PBEsol gives CaLaRh2 (#225) a softest optical mode frequency at q = 0 (negative if unstable) of 76.26 cm-1, a λe-ph of 0.278 and an electron mean free path (EMFP) at room temperature of 9.307 nm. M05 predicts that La2Br4ICl (#38) has a calculated min. direct gap of 4.354 eV. HSE06 gives W3Ge (#223) a calculated bandgap energy of 0.0 eV. TM predicts that VW2 (#139) has an atomic volume of 15 Å³/atom. PET-OMAD-S (machine-learned potential) predicts that B5N3Sb2 (#44) has a softest optical mode frequency at q = 0 (negative if unstable) of 59.37 cm-1. PBEsol predicts that PdCu3 (I4/mmm) has a ΔEf of -0.1 eV/atom. PET-OMAD-S+D3(BJ) (machine-learned potential) predicts that ordered Al2Se1.5S1.5 (#8) (ε_[001] = -1%, uniaxial) has an atomic volume of 20 Å³/atom. r2SCAN predicts that Hf2N2Se (#71) has an εs of 26. MACE-MPA-0 (machine-learned potential) gives Cu4Bi (#87) a C11 of 113.5 GPa, a C12 of 58.61 GPa, a C13 of 80.27 GPa, a C33 of 96.68 GPa and a C44 of 26.78 GPa. TM gives Ga5N4P (R3m) an atomic volume of 13 Å³/atom. r2SCAN gives AuCu4Sn (#216) a density of states within about 0.2 eV of the Fermi energy of 0.343 states/eV per atom, an isotropically averaged Drude plasma energy of 7.285 eV and a direction-averaged ρλ of 9.015 10⁻¹⁶ Ω m². vdW-DF2 predicts that SnHgSe2 (#186) has an atomic volume of 36 Å³/atom.